Computed values

| compound | functional | result |
|---|---|---|
| P63/mmc V2AlC(0001) on Pnma PtGe(001) | r²SCAN+rVV10 | work of separation 3.72 J/m²; shortest distance across 2.39 Å; contact potential 0.14 eV |
| Pnma YAlO3(100) on Cmcm NaAlF4(010) | r²SCAN+rVV10 | work of separation 0.80 J/m²; shortest distance across 2.20 Å; interface dipole 1.56 eV |